Calculated properties

formula, space group, system, method, calculated bandgap [eV]
MoWP2As2, #8, "ε_[001] = -1%, uniaxial", AM05, 0.00